r2SCAN + SOC gives CuGaZrS3 [Cmcm] a valence spin splitting of 0.00 meV, a valence spin splitting coefficient α of 0.00 eV Å, a conduction spin splitting of 0.00 meV and a conduction spin splitting coefficient α of 0.00 eV Å.
r2SCAN + SOC predicts that LiAgTiF₆ [P-31c] has a valence spin splitting of 0.00 meV, a valence spin splitting coefficient α of 0.00 eV Å, a conduction spin splitting of 0.00 meV and a conduction spin splitting coefficient α of 0.00 eV Å.
r2SCAN + SOC gives Ag2GaAsSe4 [I-4] a valence spin splitting of 76 meV, a conduction spin splitting of 0.00 meV and a conduction spin splitting coefficient α of 0.13 eV Å.
r2SCAN + SOC predicts that SrY₂S₄ [I-42d] has a valence spin splitting of 0.00 meV and a conduction spin splitting of 0.00 meV.
r2SCAN + SOC gives SrPdS₂ [Cmcm] a valence spin splitting of 0.00 meV, a valence spin splitting coefficient α of 0.00 eV Å, a conduction spin splitting of 0.00 meV and a conduction spin splitting coefficient α of 0.00 eV Å.
r2SCAN + SOC predicts that BaSrAg₂Te₂F₂ [P4mm] has a valence spin splitting of 0.00 meV, a conduction spin splitting of 0.00 meV and a conduction spin splitting coefficient α of 0.12 eV Å.
r2SCAN + SOC gives Al4SnSe7 [Pmn21] a valence spin splitting of 31 meV, a valence spin splitting coefficient α of 0.11 eV Å and a conduction spin splitting of 5 meV.
r2SCAN + SOC predicts that AgBi₂S₃Cl [P2₁/m] has a valence spin splitting of 0.00 meV, a valence spin splitting coefficient α of 0.00 eV Å, a conduction spin splitting of 0.00 meV and a conduction spin splitting coefficient α of 0.00 eV Å.
r2SCAN + SOC predicts that KPaAs₂ [R-3m] has a valence spin splitting of 0.00 meV, a valence spin splitting coefficient α of 0.00 eV Å, a conduction spin splitting of 0.00 meV and a conduction spin splitting coefficient α of 0.00 eV Å.
r2SCAN + SOC gives NaBa₄Al₂B₈O₁₈Br₃ [P4₂nm] a valence spin splitting of 0.00 meV and a conduction spin splitting of 0.00 meV.
r2SCAN + SOC gives Hg3O2(SO4) [P31] a valence spin splitting of 9 meV, a valence spin splitting coefficient α of 0.14 eV Å and a conduction spin splitting of 0.00 meV.
r2SCAN + SOC predicts that cobalt antimony sulfide [Pca2₁] has a valence spin splitting of 100 meV and a conduction spin splitting of 6 meV.
r2SCAN + SOC gives potassium chlorite [Cmcm] a valence spin splitting of 0.00 meV, a valence spin splitting coefficient α of 0.00 eV Å, a conduction spin splitting of 0.00 meV and a conduction spin splitting coefficient α of 0.00 eV Å.
r2SCAN + SOC predicts that La₂HgO₄ [C2/m] has a valence spin splitting of 0.00 meV, a valence spin splitting coefficient α of 0.00 eV Å, a conduction spin splitting of 0.00 meV and a conduction spin splitting coefficient α of 0.00 eV Å.
r2SCAN + SOC gives Cs₄Mg₃CdF₁₂ [R-3m] a valence spin splitting of 0.00 meV, a valence spin splitting coefficient α of 0.00 eV Å, a conduction spin splitting of 0.00 meV and a conduction spin splitting coefficient α of 0.00 eV Å.
r2SCAN + SOC predicts that zinc orthotitanate [Imma] has a valence spin splitting of 0.00 meV, a valence spin splitting coefficient α of 0.00 eV Å, a conduction spin splitting of 0.00 meV and a conduction spin splitting coefficient α of 0.00 eV Å.
r2SCAN + SOC gives Rb₂PtC₂ [P-3m1] a valence spin splitting of 0.00 meV, a valence spin splitting coefficient α of 0.00 eV Å, a conduction spin splitting of 0.00 meV and a conduction spin splitting coefficient α of 0.00 eV Å.
r2SCAN + SOC gives NaAc₄AuO₈ [Cmmm] a valence spin splitting of 0.00 meV, a valence spin splitting coefficient α of 0.00 eV Å, a conduction spin splitting of 0.00 meV and a conduction spin splitting coefficient α of 0.00 eV Å.
r2SCAN + SOC gives Ac2ZrP2N6 [R-3m] a valence spin splitting of 0.00 meV, a valence spin splitting coefficient α of 0.00 eV Å, a conduction spin splitting of 0.00 meV and a conduction spin splitting coefficient α of 0.00 eV Å.
r2SCAN + SOC gives GeNb₂O₆ [R3m] a valence spin splitting of 4 meV and a conduction spin splitting of 24 meV.
r2SCAN + SOC gives ZnSnF₄ [P-1] a valence spin splitting of 0.00 meV, a valence spin splitting coefficient α of 0.00 eV Å, a conduction spin splitting of 0.00 meV and a conduction spin splitting coefficient α of 0.00 eV Å.
r2SCAN + SOC predicts that K₃NaPb₂O₆ [C2/m] has a valence spin splitting of 0.00 meV, a valence spin splitting coefficient α of 0.00 eV Å, a conduction spin splitting of 0.00 meV and a conduction spin splitting coefficient α of 0.00 eV Å.
r2SCAN + SOC gives Sr₂ZnTiS₅ [Cmc2₁] a valence spin splitting of 7 meV, a valence spin splitting coefficient α of 0.17 eV Å and a conduction spin splitting of 0.00 meV.
r2SCAN + SOC predicts that C13H8Cl4N2 [P-1] has a valence spin splitting of 0.00 meV, a valence spin splitting coefficient α of 0.00 eV Å, a conduction spin splitting of 0.00 meV and a conduction spin splitting coefficient α of 0.00 eV Å.
r2SCAN + SOC gives FrKSnO₃ [C2/c] a valence spin splitting of 0.00 meV, a valence spin splitting coefficient α of 0.00 eV Å, a conduction spin splitting of 0.00 meV and a conduction spin splitting coefficient α of 0.00 eV Å.
r2SCAN + SOC gives AgTa₃O₈ [P2₁/c] a valence spin splitting of 0.00 meV, a valence spin splitting coefficient α of 0.00 eV Å, a conduction spin splitting of 0.00 meV and a conduction spin splitting coefficient α of 0.00 eV Å.
r2SCAN + SOC gives Tl₂TeOF₄ [Cmcm] a valence spin splitting of 0.00 meV, a valence spin splitting coefficient α of 0.00 eV Å, a conduction spin splitting of 0.00 meV and a conduction spin splitting coefficient α of 0.00 eV Å.
r2SCAN + SOC predicts that IrPTe [Pca21] has a valence spin splitting of 130 meV, a conduction spin splitting of 7 meV and a conduction spin splitting coefficient α of 0.18 eV Å.
r2SCAN + SOC predicts that Na₂Tl₃GaBr₆ [C2/m] has a valence spin splitting of 0.00 meV, a valence spin splitting coefficient α of 0.00 eV Å, a conduction spin splitting of 0.00 meV and a conduction spin splitting coefficient α of 0.00 eV Å.
r2SCAN + SOC gives BaSi₂P₂ [P4₂mc] a valence spin splitting of 0.00 meV and a conduction spin splitting of 0.00 meV.
r2SCAN + SOC predicts that C₁₈H₄₂O₂OsP₂ [P-1] has a valence spin splitting of 0.00 meV, a valence spin splitting coefficient α of 0.00 eV Å, a conduction spin splitting of 0.00 meV and a conduction spin splitting coefficient α of 0.00 eV Å.
r2SCAN + SOC predicts that C2H6ClCuSe [P21/c] has a valence spin splitting of 0.00 meV, a valence spin splitting coefficient α of 0.00 eV Å, a conduction spin splitting of 0.00 meV and a conduction spin splitting coefficient α of 0.00 eV Å.